First-principles data

* Ca6Zn2N (Fm-3m, No. 225): r²SCAN density 2.61 g/cm³, energy above competing phases 33 meV/atom, cohesive energy 2.63 eV/atom, states at Fermi level 0.60 per eV per atom
* LiLa2FeO6 (R-3, No. 148), (0001) surface: r²SCAN ionization potential 4.88 eV
* Y2Te5 (Cmcm): r²SCAN magnetic moment 0.00 μB/atom
* Hf3TiC4 (Cmmm): r²SCAN formation energy -1.02 eV/atom
* β-Na2S2, (20-21) surface: r²SCAN+rVV10 (remark: may be polar) surface energy 0.52 J/m2
* MnPd3Zn12 (P4/mmm, No. 123): r²SCAN formation energy -0.29 eV/atom
* Ag3PS4 (Pmn2_1, No. 31): r²SCAN static dielectric constant 9.2
* AgAsO2 (C2, No. 5): HSE computed least direct gap 3.85 eV